Simulation summary

r2SCAN+rVV10 run on alpha-hafnium nitride chloride finished: V/N = 19.0 Å³ per atom
DFT-PBEsol run on MoReTaP3 (Cm, #8) finished: V/N = 14.4 Å³ per atom